Calculated properties

r2SCAN+rVV10 predicts that tetragonal CdAl2F8 [P4_2/n] has a total magnetic moment per atom of 0.0 μB per atom.
r²SCAN gives SrCo2Ga5 [Immm] a total magnetic moment per atom of 0.0 μB per atom.